First-principles data

Q: What does DFT (PBEsol) give for the (1 0 0) In<sub>5</sub>PAs<sub>4</sub> surface (space group #44) (8.5 Å slab)?
A: The surface formation energy is 0.56 J/m2.

Task: estimate the r2SCAN meta-GGA result for the (10-10) surface of Pt2AuCu (space group R-3m) (8.0 Å film).
Answer: workfunction 5.26 eV

Q: What does PBEsol+DMFT give for CdZnCo<sub>8</sub>Si<sub>6</sub> (space group #146)?
A: The largest paramagnetic-state d-shell local moment at long times is 0.250 μB, the largest instantaneous d-shell magnetic moment is 1.352 μB and the quasiparticle mass renormalization is 1.450.

Q: What does PBEsol+DMFT give for Y3PdIn5 (space group P-62m)?
A: The computed band gap is 0.00 eV.

Q: What does r2SCAN meta-GGA give for oxygen-site fluorine (F<sub>O</sub>) (site 2 of 3) in Ru<sub>2</sub>O<sub>5</sub> (space group #15) (1-in-20 replacement)?
A: The electronic DOS in a window of about ±0.4 eV centered on the Fermi energy is 0.614 states/eV per atom.

Task: estimate the DFT-LDA result for the (010) surface of WAs2 (space group C2/m) (8.2 Å film).
Answer: workfunction 4.88 eV

Task: estimate the r2SCAN meta-GGA result for La<sub>2</sub>Mg<sub>2</sub>Sb<sub>2</sub>O (space group #139).
Answer: electronic DOS in a window of about ±0.4 eV centered on the Fermi energy 0.439 states/eV per atom

Q: What does r2SCAN+SOC give for the (11-20) surface of AgGaTe2 (space group R3m) (11.1 Å film)?
A: The CBM depth below vacuum is 4.51 eV.

Task: estimate the LAK result for the (1 0 0) Rb<sub>5</sub>Cl<sub>4</sub>I surface (space group #12) (6.8 Å slab).
Answer: IP 5.32 eV

Task: estimate the r2SCAN meta-GGA result for the (010) surface of Ag2CdSiS3Se (space group Cm) (3.9 Å film).
Answer: surface formation energy 0.42 J/m2

Q: What does HSE06 hybrid DFT give for CoFeSi (space group #189)?
A: The electronic DOS in a window of about ±0.4 eV centered on the Fermi energy is 0.255 states/eV per atom, the spin polarization around the Fermi energy is -19.08 % and the largest atomic spin magnetic moment is 2.783 μB.

Q: What does MACE-MPA-0 (machine-learned potential) give for Ga<sub>4</sub>InAs<sub>2</sub>Sb<sub>3</sub> (space group #119)?
A: The mean atomic volume is 28.4 Å^3/atom.

Q: What does DFT (PBEsol) give for HgCd<sub>3</sub>S<sub>3</sub>Se (space group #8)?
A: The ΔH<sub>f</sub> is -0.51 eV per atom.

Q: What does r2SCAN meta-GGA give for a neutral interstitial boron atom (B<sub>i</sub>) in Zn<sub>2</sub>Pt<sub>9</sub>Hf (space group #123) (supercell of 24 atoms)?
A: The largest host-atom relaxation distance is 0.121 Å.

Q: What does r2SCAN+SOC give for the (100) surface of Nb2Si (space group I4/mcm) (9.2 Å film)?
A: The workfunction is 3.50 eV.

Task: estimate the GAM result for a neutral indium-on-phosphorus antisite defect (In<sub>P</sub>) (site 1 of 3) in Ga<sub>5</sub>InP<sub>6</sub> (space group #115) (supercell of 24 atoms) (remark: doubtful).
Answer: total magnetic moment per cell 0.211 μB and largest atomic spin magnetic moment 0.041 μB